First-principles data

Within r²SCAN+rVV10, monoclinic SrPtAuBi2 (P2_1/m) is found to have a resistivity times mean free path along worst axis of 49.8 ×10⁻¹⁶ Ω m².

Within r2SCAN meta-GGA, tetragonal ordered Ni3Ga0.5Al0.5 (P4/mmm) is found to have a unscreened plasma energy of free electrons of 4.12 eV, a least unscreened plasma energy over polarisations of 3.97 eV, a lowest plasmon of 18.73 eV, a plasmonic quality −ε1/ε2 at 633 nm of 0.52, a sunlight absorbed by an opaque piece of 33 % and a daylight through a 10 nm film of 19 %.

hexagonal Sr2IrAl3 (P6_3/mmc) was studied in r2SCAN meta-GGA, where its wavelength (dip in reflectance) equals 620 nm and its reflectance (dip in reflectance) equals 45 %.

orthorhombic Mg2PdAg5 (Pbam) was studied in r2SCAN meta-GGA, where its colour CIELAB (L*) equals 91, its colour CIELAB (a*) equals -2, its colour CIELAB (b*) equals 26 and its colour CIELAB (C*) equals 26.

monoclinic CmCO (C2/m) was studied in r2SCAN meta-GGA, where its energy above hull equals 45 meV/atom, its cohesive energy equals 6.72 eV/atom, its density equals 9.88 g/cm³, its net moment equals 0.00 μB per formula unit and its formation energy with spin-orbit coupling equals -1.961 eV/atom.

tetragonal Ru3RhAl4 (I4/mmm) was studied in r2SCAN meta-GGA, where its states at the Fermi level per eV per atom of its element (Ru 4d) equals 1.06, its states at the Fermi level per eV per atom of its element (Rh 4d) equals 0.35 and its states at the Fermi level per eV per atom of its element (Al 3p) equals 0.14.

monoclinic La2Mg3Rh2 (C2/m) was studied in r2SCAN meta-GGA, where its resistivity times mean free path along worst axis equals 25.4 ×10⁻¹⁶ Ω m².

trigonal Ni2PdSb6 (P-31m) was studied in r2SCAN meta-GGA (remark: metallic, and in good metals electrons carry most of the heat), where its electronic thermal conductivity by Wiedemann Franz at 300 K equals 36 W/(m K), its bulk over shear modulus equals 1.71, its longitudinal sound speed equals 4.54 km/s, its transverse sound speed equals 2.60 km/s, its mean sound speed equals 2.89 km/s, its Debye temperature equals 307 K and its minimum lattice thermal conductivity equals 0.69 W/(m K).

C2H7O8P2Yb (P-1) was studied in HSE06 hybrid DFT, where its theoretical band gap equals 4.15 eV.

orthorhombic RbZnO (Immm) was studied in r²SCAN+rVV10 shifted to the HSE06 gap, where its theoretical onset above band gap equals 0.00 eV, its onset of direct absorption at 10 per μm equals 3.53 eV, its direct absorption at 589 nm equals 4.7 per μm and its efficiency of an ideal solar cell 0.5 μm thick by direct absorption equals 25.2 %.

rhombohedral CsCo2PdBr8 (R-3) was studied in HSE06 hybrid DFT, where its sizes of the largest moments within atomic spheres (Co) equals 2.57 μB and its sizes of the largest moments within atomic spheres (Pd) equals 0.48 μB.

Within r²SCAN+U, monoclinic MgNi(TeO3)2 (C2/c) is found to have an electron density of states mass of 3.8 m_e, an effective density of conduction states at 300 K of 1.9e+20 per cm³, a distance to the next conduction band of its spin of 0.01 eV, a hole mass of 2.7 m_e, a hole density of states mass of 2.9 m_e and an effective density of valence states at 300 K of 1.3e+20 per cm³.

MgZr2As2 (P4/mbm) was studied in r2SCAN meta-GGA, where its states at the Fermi level per eV per atom of its element (Zr 4d) equals 0.59, its states at the Fermi level per eV per atom of its element (As 4s) equals 0.003 and its states at the Fermi level per eV per atom of its element (As 4p) equals 0.043.

Within r2SCAN meta-GGA, orthorhombic ZrIrAs (Imm2) is found to have a permittivity at 633 nm (ε1) of 8.6 and a permittivity at 633 nm (ε2) of 17.

Within r²SCAN+U, monoclinic CrO(PO4) (Cc) is found to have a Neel temperature of 8.7 K, a mean field temperature of 17 K, a Curie Weiss temperature of -13 K, a magnon bandwidth of 9.8 meV, a fastest magnon speed of 4.5 km/s and a slowest magnon speed of 1.9 km/s.

Within r2SCAN meta-GGA, triclinic ordered Rb0.5Na0.5O2 (P-1) is found to have an electrons per atom (filled shells, Rb 4p) of 6.0, a band centre from the valence band top (filled shells, Rb 4p) of -10.63 eV, an electrons per atom (filled shells, O 2p) of 4.3 and a band centre from the valence band top (filled shells, O 2p) of -4.46 eV.

Within r2SCAN meta-GGA, FeRu4Ir3 (Pmn21) is found to have a mean Bader charge (Fe) of 0.72 e, a mean Bader charge (Ru) of 0.12 e and a mean Bader charge (Ir) of -0.40 e.

Within r2SCAN meta-GGA, SrAu2Zn (R-3m) is found to have a field gradient Vzz (Sr) of -4.23 ×10²¹ V/m², a field gradient's asymmetry (Sr) of 0.00, a quadrupole coupling size (Sr) of 31.2 MHz, a highest NQR line (Sr) of 5.20 MHz, a field gradient Vzz (Zn) of 6.80 ×10²¹ V/m² and a field gradient's asymmetry (Zn) of 0.00.

tetragonal YCu4P3 (P4/nmm) was studied in r2SCAN meta-GGA, where its interband ε2 (3 eV) equals 17 and its interband ε2 (5 eV) equals 7.8.

monoclinic Ti6OS2 (C2/m) was studied in r2SCAN meta-GGA, where its theoretical band gap equals 0.00 eV.

cubic Y7In (Fm-3m) was studied in r2SCAN meta-GGA, where its plasma frequency equals 2.14 eV, its rms Fermi velocity equals 3.19 ×10⁵ m/s and its resistivity times mean free path equals 35.0 ×10⁻¹⁶ Ω m².

Within r2SCAN meta-GGA, Hf3Pd2Cu (P4/mmm) is found to have a width of hyperbolic range of 0.00 eV and a mean interband ε2 from 800 to 2500 nm of 49.

Within r2SCAN meta-GGA, CaTaF7 (P21/m) is found to have a mean Bader charge (Ca) of 1.76 e, a mean Bader charge (Ta) of 3.30 e and a mean Bader charge (F) of -0.72 e.

Ra2GdNpO6 (Fm-3m) was studied in r2SCAN meta-GGA, where its distance to the next valence band of its spin equals 0.61 eV.